Calculated properties

According to PBE+D3(BJ), an atomically thin sheet of Sn2Ge2SeS7 (remark: doubtful: it includes the strain energy of another functional's geometry) has a mixing enthalpy ΔH_mix with respect to SnGeSe4 and SnGeS4 in the same 2D structure of 0.347 meV per atom.